{"formula": "reaction HF* + O* → OH* + F* on Al-terminated θ-CuAl2(001)", "xc": "optB88-vdW//rev-vdW-DF2", "remark": "the same calculation in rev-vdW-DF2 missed its lab check; a lower minimum lies just before the saddle", "ΔE‡ from the separately adsorbed reactants [eV]": 0.44}
{"formula": "amorphous In-Ga-Zn-O (In:Ga:Zn = 3:1:2)", "case": "In atom (with a share of the trapped electrons; neighbours O at 2.24, 2.26, 2.29, 2.30 and 2.34 Å; nearest metal Ga at 2.61 Å; 2.34 Å from the defect) at interstitial H (charge -1; as a hydroxyl; nearest metals In at 2.3 Å, In at 2.4 Å, In at 2.4 Å, In at 2.8 Å and In at 2.9 Å)", "xc": "HSE06 ΔSCF on r2SCAN geometries", "remark": "not checked against measurements; a learned potential made the glass; it may ionize in a larger cell; metals trap two of the electrons, and in HSE06 such forms are almost never as stable as charge +1; without the cell's charged background, about 0.2 eV higher per unit of positive charge", "In 3d core-level binding energy shift relative to the In average in the defect-free film [eV]": -0.36}
{"formula": "ordered Hf0.5Zr0.5O2", "sg": "Pc", "case": "Y_Hf–V_O pair, polar orthorhombic phase, Hf and Zr in alternate (001) planes, charge +1, on the O site with 2 Hf at 2.04 to 2.13 Å and 1 Zr at 2.17 Å, atom: O with 2 Zr at 2.12 to 2.24 Å, 1 Hf at 2.17 Å and 1 Y at 2.27 Å, 2.3 Å from the defect", "xc": "r2SCAN ΔSCF", "remark": "such values missed their lab check", "O 1s binding energy shift with respect to the corresponding site in the pristine bulk [eV]": -0.15, "ΔEB(O 1s) relative to the perfect-crystal O site average [eV]": 0.07, "initial-state contribution to the O 1s core-level shift relative to the same site in the perfect crystal [eV]": -0.15, "final-state contribution to the O 1s core-level shift relative to the same site in the perfect crystal [eV]": 0.00}
{"formula": "O vacancy with 2 La substituting for 2 neighboring Hf near the a-HfO2/a-InGaZn4O7 interface", "case": "d_int = 0.2 Å (in a-HfO2, from interface #1)", "xc": "HISS", "remark": "one site in one model; shallow levels aren't counted", "equilibrium trap charge state with EF at Ev of a-InGaZn4O7 [e]": 2, "equilibrium defect charge in the n-type limit, EF = EC of amorphous InGaZn4O7 [e]": 0.00}
{"formula": "reaction TiBr4* → TiBr3* + Br* on Si-terminated C54-TiSi2(111) precovered with 8.8 Br per nm²", "case": "lateral cell area: 1.36 nm²", "xc": "harmonic transition-state theory on rev-vdW-DF2", "remark": "this method missed its lab check on clean surfaces' barriers; the surface itself rearranges; it may split as it lands; the layer has a lower arrangement that the search missed; the barrier may be too high, as the path starts above the reactants' lowest state; the layer rearranges into a higher form than its reference, and a lower one may exist; the search may have missed a lower arrangement of the layer; may include a further rebuilding of the surface; the layer is metastable; DFT didn't follow the whole path; may be too fast, as any rise to the separated fragments isn't counted", "log10 of the forward rate coefficient in s⁻¹ at 200 °C": -16.5, "log10 of the forward rate coefficient in s⁻¹ at 300 °C": -11.6, "log10 of the forward rate coefficient in s⁻¹ at 400 °C": -8.1}
{"formula": "bare platinum(111)", "case": "reaction SiMe3(NMe2) → SiMe3* + NMe2* (SiMe3(NMe2) = (dimethylamino)trimethylsilane), slab cell with a surface area of 1.07 nm²", "xc": "RPBE//r2SCAN+rVV10", "remark": "r2SCAN+rVV10 missed its lab check on barriers; its electronic state is in doubt", "ΔE‡ (from the adsorbed state) [eV]": 1.16, "TS energy relative to separated reactants [eV]": 1.73}
{"formula": "the gas-phase ligand exchange AlH(CH3)2 + SiH2I2 → Al(CH3)2I + SiH3I", "xc": "r2SCAN-D4//ωB97X-D3(BJ)", "remark": "not checked against measurements", "H(TS) − H(separated reactants) at 298 K on the singlet (S = 0) surface [kJ mol⁻¹]": -15.3}
{"formula": "HfF4(100)", "case": "reaction Hf* + 4 F* + 2 Hacac(g) → Hf vacancy + HfF2(acac)2(g) + 2 HF(g) at a top Hf atom (originally bonded to 6 F), A = 1.52 nm² per surface cell", "xc": "ωB97M-V//r2SCAN+rVV10", "remark": "r2SCAN+rVV10 missed its lab check on which materials etch", "ΔE_rxn per atom removed (overall reaction) [eV]": 2.93}
{"formula": "decomposition of NH3* to NH2* + H* over Mo(110) in the presence of coadsorbed cyclopentadienyl (Cp) at 2.3 nm⁻²", "case": "lateral cell area: 1.75 nm²", "xc": "harmonic transition-state theory on rev-vdW-DF2", "remark": "this method missed its lab check on clean surfaces' barriers; any barrier to entering the layer is left out", "log₁₀ of the reaction probability per gas-surface collision at 300 °C, without blocking by the layer": -0.7}
{"formula": "5-layer stack of WSe2 in AbA BcB CaC BcB CaC stacking", "case": "site order: bottom to top, uppercase = anion", "xc": "r2SCAN+rVV10", "remark": "not checked against measurements", "Eb per interface [meV/Å²]": 21.88}
{"formula": "bare (-111) surface of monoclinic ZrO2", "case": "etch step HBr(g) → Br (on 1 Zr) + H (on 1 O) (HBr splitting its H-Br bond, starting over Zr and O), A = 1.33 nm² per surface cell", "xc": "HSE06-D3(BJ)//r2SCAN+rVV10", "remark": "not checked against measurements", "reaction energy referenced to the separated reactants [eV]": -2.28}
{"formula": "amorphous In-Ga-Zn-O (In:Ga:Zn = 4:2:3)", "case": "Zn atom (bonded to 4 O; 3.52 Å from the defect) at an O vacancy holding two H (charge +2; as one H on metal and a hydroxyl; the missing O was bonded to 1 In, 1 Ga and 2 Zn; nearest metals Ga at 1.8 Å, Zn at 2.1 Å, In at 2.5 Å, Zn at 2.9 Å and Zn at 3.5 Å)", "xc": "LAK on r2SCAN geometries", "remark": "such values missed their lab check; a learned potential made the glass", "⁶⁷Zn C_Q [MHz]": 4.4}
{"formula": "hafnon (HfO4Si)", "case": "C_O defect", "xc": "DD-RSH-CAM", "(4+/0) CTL above the VBM [eV]": 3.88, "(4+/0) CTL below the CBM [eV]": 4.98, "(0/1-) CTL above the VBM [eV]": 4.74, "(0/1-) CTL below the CBM [eV]": 4.12, "(1-/2-) CTL above the VBM [eV]": 5.86, "(1-/2-) CTL below the CBM [eV]": 3.00}
{"formula": "amorphous InGaZnO4", "case": "In atom (neighbours O at 2.00, 2.07, 2.09 and 2.16 Å; nearest metal Zn at 3.13 Å; 2.24 Å from the defect) at an O vacancy (charge +2; the missing O was bonded to 2 In and 1 Zn; nearest metals Zn at 2.1 Å, In at 2.2 Å, In at 2.4 Å, Ga at 3.1 Å and Ga at 3.4 Å)", "xc": "r2SCAN ΔSCF", "remark": "not checked against measurements; a learned potential made the glass; without the cell's charged background, about 0.2 eV higher per unit of positive charge", "In 3d core-level binding energy shift relative to the In average in the defect-free film [eV]": 0.40}
{"formula": "isolated neutral H–Hg atom pair", "case": "most stable electronic state found", "xc": "scalar-relativistic r2SCAN", "energy of the second-lowest electron configuration found relative to the lowest at r = 0.07 Å [eV]": 0.11, "energy of the second-lowest electron configuration found relative to the lowest at r = 0.1 Å [eV]": 0.12, "energy of the second-lowest electron configuration found relative to the lowest at r = 0.125 Å [eV]": 0.14, "energy of the second-lowest electron configuration found relative to the lowest at r = 0.15 Å [eV]": 0.18, "energy of the second-lowest electron configuration found relative to the lowest at r = 0.2 Å [eV]": 0.21, "energy of the second-lowest electron configuration found relative to the lowest at r = 0.25 Å [eV]": 0.24}
{"formula": "monoclinic HfO2", "sg": "P2_1/c", "case": "Ni_i defect, charge +1, spin 1/2, about Ci symmetry, nucleus: Hf with 7 O at 2.04 to 2.25 Å, 3.78 Å from the atom with the most spin, mean of 2 alike", "xc": "HSE06", "remark": "hardly checked against measurements for such a metal; the isotropic part lacks core polarization", "¹⁷⁷Hf A-tensor eigenvalue of smallest magnitude [MHz]": 0.88, "intermediate-magnitude principal value of the ¹⁷⁷Hf hyperfine tensor [MHz]": 1.01, "¹⁷⁷Hf A-tensor eigenvalue of largest magnitude [MHz]": 1.89}
{"formula": "zinc-blende GaAs", "sg": "F-43m", "case": "F on As's site, charge +1, spin 1/2, about Cs symmetry, nucleus: As with 4 Ga at 2.45 to 2.48 Å, 2.48 Å from the atom with the most spin", "xc": "PBEsol on HSE06 geometries", "remark": "this charge is never the stable one; the isotropic part lacks core polarization; in a test radical the isotropic part was over 25% off the all-electron value", "Fermi contact hyperfine constant of ⁷⁵As [MHz]": 43.6, "⁷⁵As anisotropic HFCC (A∥ − A_iso)/2 [MHz]": 9.43}
{"formula": "gaseous WCl2Br2", "case": "name: dibromodichlorotungsten", "xc": "ωB97M-V//ωB97X-D3(BJ)", "change in cation energy upon geometry optimization from the neutral structure [eV]": -0.23, "energy of the relaxed anion relative to the anion at the neutral geometry [eV]": -0.70}
{"formula": "beta-Ga2O3", "sg": "C2/m", "case": "Fe on Ga's site, on the Ga site with 6 O neighbours at a mean 2.00 Å, net spin 5 μB at charge 0 and 4 μB at charge -1", "xc": "HSE06", "remark": "the host also self-traps holes; this level is far from its measurements; such energies were too low in their lab check", "Eem for hole capture at q = -1 (vertical, if radiative) [eV]": 2.79}
{"formula": "the gas-phase dissociation Ta(NtBu)(NMe2)3 → Ta(NtBu)(NMe2)2 + NMe2", "xc": "PBE0-D3(BJ)//ωB97X-D3(BJ)", "remark": "not checked against measurements", "bond dissociation energy (BDE) at 0 K [eV]": 3.87}
{"formula": "gas-phase dissociation Ga(O2CH)⁻ (rearranged) → Ga⁻ + O2CH", "xc": "ωB97M-V//ωB97X-D3(BJ)", "remark": "not checked against measurements; an atom's spin-orbit lowering may be too small", "fragmentation energy at 0 K [eV]": 4.69}
{"formula": "NZr", "sg": "Fm-3m", "case": "C_i defect, most stable site, C takes a site of N and pushes that atom out, C next to 1 N, host N displaced off the lattice sites, C taken from diamond", "xc": "r2SCAN", "remark": "not checked against measurements", "solution energy without ZPE correction [eV]": 3.99}
{"formula": "diamond cubic Si", "case": "Ge_Si–C_i pair, charge +1, spin 1/2, about Cs symmetry, nucleus: Si with 4 Si at 2.34 to 2.36 Å, 3.28 Å from the atom with the most spin, mean of 2 alike", "xc": "PBEsol on HSE06 geometries", "remark": "sensitive to the k-mesh", "site spin magnetisation (Voronoi-cell integration) [electrons]": 0.023}
{"formula": "gas-phase dissociation Rh(acac)(CO) → Rh(acac) + CO", "case": "acac: acetylacetonato", "xc": "r2SCAN-D4//ωB97X-D3(BJ)", "remark": "not checked against measurements; a ground state's spin is unsure", "bond dissociation energy (BDE) at 0 K [eV]": 2.70}
{"formula": "hydroxylated α-cristobalite SiO2(101) with 4.9 single silanols per nm²", "case": "reaction O-SiPh(OMe)2* + H2O → O-Si(OH)(OMe)2* + C6H6 (co-reactant's ligand exchange; following O-H* + SiPh(OMe)3 → O-SiPh(OMe)2* + MeOH; the grafted Si is bonded to one O of the surface), lateral cell area of 1.63 nm²", "xc": "transition-state theory on rev-vdW-DF2//r2SCAN+rVV10", "remark": "r2SCAN+rVV10 missed its lab check on barriers", "lg(k/s⁻¹), adsorbed state → TS, at 300 °C": -3.9, "lg(k/s⁻¹), adsorbed state → TS, at 400 °C": -1.4}
{"formula": "amorphous In-Ga-Zn-O (In:Ga:Zn = 1:1:4)", "case": "O atom (neighbours Zn at 1.92 Å (which has 4 O), Zn at 1.96 Å (4 O), Zn at 1.97 Å (4 O), Zn at 2.03 Å (4 O)), defect-free, melt-quenched sample 4, broadened by 1 eV, energy scale aligned to the experimental peak of ZnO", "xc": "r2SCAN with a full core hole", "remark": "not checked against measurements; a learned potential made the glass", "O K-edge absorption cross section at the 1st of 2 peaks [Mb]": 1.07, "O K-edge absorption cross section at the 2nd of 2 peaks [Mb]": 1.07}
{"formula": "MnP-type IrSi", "sg": "Pnma", "xc": "HSE06", "remark": "not checked against measurements; the lattice has imaginary phonons at 295 K in one or more functionals", "ballistic conductance per unit area across the (111) plane [×10¹⁵ S/m²]": 0.557, "orientation-averaged ballistic conductance per unit area [×10¹⁵ S/m²]": 0.423}
{"formula": "antipolar orthorhombic Pbca HfO2 with a calcium cation fraction of 3.12% and a compensating oxygen-vacancy concentration of 1.56% of O sites", "case": "epitaxially strained to the (111) plane of the polar phase at +1% biaxial strain, in its own lowest-energy orientation, single Hf31CaO63 SQS", "xc": "r2SCAN", "remark": "not checked against measurements", "short lattice constant of the pseudocubic cell [Å]": 5.046, "intermediate pseudo-cubic cell parameter [Å]": 5.099, "maximum pseudocubic lattice parameter [Å]": 5.268}
{"formula": "amorphous In-Ga-Zn-O (In:Ga:Zn = 3:1:1)", "case": "In atom (neighbours O at 2.03, 2.03, 2.07 and 2.29 Å; nearest metal Ga at 3.23 Å; 2.6 Å from the defect) at an O vacancy (charge +1; the missing O was bonded to 2 In and 1 Ga; nearest metals Ga at 1.9 Å, In at 2.2 Å, In at 2.6 Å, In at 3.5 Å and In at 3.7 Å)", "xc": "LAK on r2SCAN geometries", "remark": "a learned potential made the glass; it may ionize in a larger cell; this form is never the stable one in HSE06", "site-projected s spin magnetisation (PAW sphere) [electrons]": 0.006, "p-projected spin density integrated over the atomic PAW sphere [electrons]": 0.000, "d-orbital spin population in the atom's PAW sphere [electrons]": 0.000}
{"formula": "the reaction Ir(CH2CHCH2)(CO)3* → Ir(CO)3* + CH2CHCH2* on Ir(111)", "xc": "optB88-vdW//rev-vdW-DF2", "remark": "the same calculation in rev-vdW-DF2 missed its lab check; it probably has a faster way to split", "energy of the activated complex relative to the reactant in the gas phase [eV]": -3.14}
{"formula": "Rh(CO)4 adsorbed on Rh(111) with a precoverage of 4.0 CO nm⁻²", "case": "lateral cell area: 1.01 nm²", "xc": "rev-vdW-DF2", "remark": "a ligand is bound by another atom than usual", "net QTAIM charge on the adsorbate [e]": -0.32, "work function change upon adsorption, ΔΦ [eV]": -0.10, "highest-frequency harmonic mode of the adsorbate [cm⁻¹]": 2061}
{"formula": "pyridine adsorbed on bare Ru(0001)", "case": "coverage 0.99 per nm², intact", "xc": "r2SCAN+rVV10", "net atoms-in-molecules (Bader) charge on the adsorbate [e]": -0.53, "adsorption-induced work function change [eV]": -0.87}